Computed values

## m-Hf0.5Zr0.5O2 (-101) slab in vacuum (P21/c, 8 cation layers), Hf and Zr on alternate atomic planes, top and bottom surfaces each with 1 × (2 F in place of one O) per 35 Å² cell
HSE06 on r²SCAN+rVV10 geometries results
remark: this method missed its lab check; the k-mesh can miss a band edge
ionization energy (IE) from the bulk VBM to the mean vacuum level of the two faces: 9.46 eV

## polar o-phase (Pca21) HfO2 (100) film with 3 layers of metal ions and vacuum on both sides, bulk polarization along c, pristine surfaces
r²SCAN+rVV10 results
remark: the same calculation in HSE06 missed its lab check; it may have no barrier to the lower form; only metastable; the k-mesh can miss a band edge
ionization energy (IE) from the bulk VBM to the mean vacuum level of the two faces: 7.59 eV

## isolated slab with 6 metal-atom layers built from bulk antipolar Pbca ZrO2 in the (010) orientation, indexed with a = 10.1 Å, b = 5.3 Å, c = 5.1 Å, coverage of 2 H2O per 51 Å² on each surface
r²SCAN+rVV10 results
remark: the same calculation in HSE06 missed its lab check; sensitive to the arrangement of H; the k-mesh can miss a band edge
ionization energy (IE) from the bulk VBM to the mean vacuum level of the two faces: 7.22 eV